Computed values

Compound, Space group, Case, Functional, Remark, Result
Hf3WCo2Ge3, "Amm2, #38", -, DFT-r2SCAN, -, E_form -0.55 eV atom⁻¹
Sc2MnRh3, "P-3m1, #164", -, DFT-PBEsol, -, mean density of states in a window of roughly ±0.2 eV centred on E_F 0.293 states/eV per atom; spin polarization near the Fermi level 23.10 %; maximum local spin moment 3.719 μB
Au3Ag4Cu2In3, "P3m1, #156", -, DFT-HSE06, -, E_form 0.03 eV atom⁻¹
carbon dioxide (CO2), "Pnma, #62", at 1 GPa, HSE06+D3, -, calculated electronic band gap 8.46 eV
Sc8SnP6, "R-3, #148", at 1.5 GPa, DFT-PBEsol, -, K_0 63 GPa
CaTl2MoWO8, R3m, -, DFT-HSE06, -, calculated direct band gap 4.604 eV
scandium dioxide (ScO2), "C2/m, #12", -, MACE-MPA-0 (machine-learned potential), -, volume per atom 10.9 A^3/atom
BaPbSn2O6, "Amm2, #38", under biaxial strain of -0.5% in the (001) plane, DFT-PBEsol, -, calculated direct band gap 1.477 eV
Ni5CuGa4, "P4/mmm, #123", -, DFT-r2SCAN, -, E_form -0.31 eV atom⁻¹
MgCd3ZnS3Se2, "P1, #1", "P1-ordered, unlike-pair fraction 45%", WC, doubtful: it includes the strain energy of another functional's geometry, relative energy taking the Cm atomic ordering with 37% unlike-species pairs as zero -6.829 meV atom⁻¹
GaAlSe2, "P-6m2, #187", -, r²SCAN+D3(BJ), -, elastic modulus C13 9.10 GPa; elastic modulus C33 32.76 GPa; elastic modulus C44 8.87 GPa; ν_H 0.241
Ba2Zn2PAsO, "Cm, #8", -, DFT-HSE06, -, calculated direct band gap 1.600 eV